{"compound": "H loss from SiH2Cl2* to give SiHCl2* and H* on the Si-terminated (110) facet of Mo3Si already carrying 7.4 Br adatoms per nm²", "system": "slab cell with a surface area of 1.35 nm²", "method": "harmonic transition-state theory on optB88-vdW//rev-vdW-DF2", "remark": "the same calculation in rev-vdW-DF2 missed its lab check on clean surfaces' barriers; an adsorbed state may be short-lived; the saddle has no imaginary mode on a rigid slab; the layer rearranges into a higher form than its reference, and a lower one may exist", "log10 kb (s⁻¹ per site, unit coverages) at 300 °C": 11.0}
{"compound": "individual Zn adatom on the TiN(111) slab whose next-layer N sites are saturated with adsorbed NH", "method": "RPBE", "remark": "the same calculation in r2SCAN+rVV10 missed its lab check on barriers; an idealized termination", "adatom migration barrier for hopping in the most favourable direction [eV]": 0.000}
{"compound": "initially bare tetragonal SrTiO3(001), TiO2-ended, after replacing 14.9 O per nm² by S", "system": "reaction O(surface) + 1/2 S2(g) → S(surface) + 1/2 O2(g), 1.21 nm² slab cell", "method": "RPBE//r2SCAN+rVV10", "remark": "not checked against measurements; a rebuilt layer, which a real surface needn't reach", "integral reaction energy at this coverage, averaged from zero coverage [eV]": 1.68}
{"compound": "CuAu-type In0.5Ga0.5As", "system": "antisite indium on the arsenic sublattice, alloy with ordered site occupancies, energetically preferred defect structure taken separately for each charge", "method": "DD-r2SCAN", "remark": "the spin is unsure; not checked against measurements", "lowest principal value of the elastic dipole tensor for q = +2, EF = E_VBM (positive = expansive) [eV]": 3.1, "middle of the three eigenvalues of the elastic dipole P, charge state q = +2, Fermi level pinned at the VBM, P > 0 for expansion [eV]": 3.6, "highest principal component of the elastic dipole tensor, P_max (charge state +2, Fermi level at the valence band maximum, positive for expansion of the host) [eV]": 17.5}
{"compound": "hydrolytic Si–O cleavage facilitated by aqueous F⁻ in a Si(OSiH3)3-OH cluster representing SiO2", "system": "plus 3 explicit H2O, etchant conc. 1 M, proceeding associatively", "method": "ωB97M-V/SMD//B3LYP-D4", "remark": "this method missed its lab check", "G_rel of the reactant complex (RC) at 25 °C, with the infinitely separated reactants set to zero [kJ mol⁻¹]": 17.1, "Gibbs energy change at 25 °C on going from the separated reactants to transition state 1 (Si-O formation accompanied by 2 H transfers) [kJ mol⁻¹]": 72.4, "ΔG for forming the first intermediate, an adduct, from the separate reactants at 25 °C [kJ mol⁻¹]": 56.2, "free energy at 25 °C of the second activated complex (2 hydrogen transfers) relative to the sum of the individual reactant free energies [kJ mol⁻¹]": 69.4, "G(INT2, adduct) − G(separated reactants) at 25 °C [kJ mol⁻¹]": 52.5, "ΔG‡ for Si-O bond cleavage via TS3 measured from the separated reactants at 25 °C [kJ mol⁻¹]": 54.4}
{"compound": "single bismuth adatom at an A-type step, with its square microfacet, on Ag(111)", "method": "transition-state theory on PBEsol with r2SCAN+rVV10's prefactor", "remark": "the same calculation in r2SCAN+rVV10 missed its lab check on barriers; the prefactor is assumed, and may be tenfold off", "exchange rate per path for step descent at 25 °C [s⁻¹]": 1.4e+10, "exchange rate per path for step descent at 100 °C [s⁻¹]": 3.5e+10}
{"compound": "SiC", "space_group": "F-43m, No. 216", "system": "relaxed [100] tensile loading at a fixed hydrostatic pressure of −2 GPa, stress and strain measured from equilibrium at that pressure", "method": "HSE06 on r2SCAN geometries", "remark": "on a coarse k-mesh that may miss the band edges", "band gap at the r2SCAN maximum stress [eV]": 0.17}
{"compound": "Zr3Al", "space_group": "Pm-3m", "system": "interstitial C next to a vacancy of Zr", "method": "LAK + defect scattering theory", "remark": "not checked against measurements; probably only metastable against splitting into two defects", "dρ_0/dc (c → 0) [μΩ cm per at.%]": 52.8}